Computed values

CoFeO3 (R3c) by MS1 -> largest local spin magnetic moment μ_spin 3.908 Bohr magnetons
ordered InP0.375As0.5Sb0.125 (No. 6) by PBEsol0 -> calculated band gap 1.0 eV
W8Hg (No. 139), on the lattice of Ta8Hg by hybrid DFT (HSE06) -> calculated band gap 0.0 eV
InGa3Al3P7 (R3m) by DFT-PBEsol (remark: doubtful) -> static dielectric constant κ 12
BaIrGe2 (No. 166) by DFT-PBEsol -> θD^el 233.3 K
Nb5Hf (C2/m), -1.5% uniaxial strain along [100] by DFT (r2SCAN) (remark: without LO-TO splitting) -> maximum zone-center phonon frequency (no LO-TO splitting) 197 1/cm
BaLi3 (No. 47) by DFT (r2SCAN) -> electronic density of states near the Fermi level (within about 0.2 eV) 0.656 states/eV per atom, average electron speed at the Fermi level 4.248 10⁵ m/s, G_VRH 7.12 GPa, aggregate Young's modulus Y (VRH) 17.33 GPa, intraband plasma frequency ωp (isotropic average) 3.640 eV, direction-averaged resistivity scaling figure of merit (ρ0λ) 19.27 10⁻¹⁶ Ω m²
NaYSeTe (No. 24), +1.6% biaxial strain in the (001) plane, other dimensions held by vdW-DF-C09 -> calculated band gap 2.2 eV
NbAs (I41md), +2.4% biaxial strain in the (100) plane, other dimensions held by DFT (r2SCAN) -> energy relative to the unstrained structure 22.23 meV per atom, average in-plane normal stress (+ tensile, − compressive) 8.006 GPa
SrCo2Al3 (No. 191) by DFT-PBEsol -> lowest optical-branch frequency at the BZ center (negative for an imaginary mode) 108.9 1/cm
BaZn4Ge2Si (No. 123) by DFT-PBEsol -> volume 19 A^3/atom
ordered HgSe0.75Te0.25 (No. 160), -2.4% biaxial strain in the (11-20) plane by DFT (r2SCAN) -> volume 30 A^3/atom